crystal  symmetry  method  ΔHf [eV per atom]  lab value
lithium indium telluride  Pmc21  r2SCAN+rVV10  -0.74  -
Bi2SeS2  R3m  DFT-r2SCAN  -0.42  -
MgBe4Se5  I-4  DFT-r2SCAN  -1.01  -
LaGaN2  Cmcm  DFT-r2SCAN  -1.07  -
Fe2CoAs2P4  Pbca  DFT-r2SCAN  -0.35  -
diniobium nitride  P4/mmm  DFT-r2SCAN  -0.89  Nb2N (phase not stated): formation enthalpy = -255.8 kJ/mol
Lu2Al3C3N  P63/mmc  DFT-r2SCAN  -0.82  -
Mo2Si5  I4/mmm  DFT-PBEsol  -0.33  -
Na2SbAsSe4  P-1  r2SCAN+rVV10  -0.68  -
Cs4Mg3Br4Cl6  Cmce  DFT-r2SCAN  -2.13  -
FeNi2  Immm  DFT-r2SCAN  -0.08  -
GeSiO4  Cmmm  r2SCAN+rVV10  -2.41  -